Computed values

crystal	symmetry	case	functional	remark	result
Si₂Ge≡Ge• centre near the SiO2/relaxed Si0.75Ge0.25(001) interface	-	0.9 Å into the Si0.75Ge0.25 from interface 1, total charge 0, reaction: Ge• + NH3 → Ge-NH2 + H	LC-ωPBE	one path at one site in one model; the bonds that change differ from those named; the released atom ends up bonded, not free; not checked against measurements	transition-state energy, E_TS, with the bare neutral dangling bond and NH3 in the gas phase as the energy zero 1.42 eV; ΔE_FS vs. DB⁰ + NH3(g) 1.27 eV
Ga2O3 in the amorphous phase	-	Ga atom (bonded to 4 O; 3.34 Å from the defect) at interstitial H (charge -1; as a hydroxyl; nearest metals Ga at 2.4 Å, Ga at 2.5 Å, Ga at 2.7 Å, Ga at 3.3 Å and Ga at 3.3 Å)	LAK on r2SCAN geometries	such values missed their lab check; a learned potential made the glass; metals trap two of the electrons; includes a lasting rearrangement of the glass	⁷¹Ga quadrupolar coupling constant C_Q -19.2 MHz
Cl/NH-terminated β-Si3N4(0001) (6.0 Cl/nm², 6.0 NH/nm²)	-	etch step (*N)2(*NH)SiCl + H2O(g) → (*N)2SiCl(OH)···*NH2 (H2O adding across the Si-N back bond (to *NH)), 1.50 nm² surface cell	r2SCAN+rVV10	-	change in zero-point energy from the adsorbed reactant to the transition state -0.02 eV; ZPE(TS) − ZPE(separated reactants) 0.02 eV; zero-point vibrational energy (ZPVE) correction to the pre-reaction adsorption energy 0.03 eV
TiSi2	Cmcm	Cd on Ti's site, rich limits set by the pure elements or spontaneous vacancies, ignoring other compounds	optB86b-vdW on r2SCAN geometries	not checked against measurements	dissolution energy of Cd from bulk Cd (Ti-rich) 5.09 eV; dissolution energy of Cd from bulk Cd (Si-rich) 3.40 eV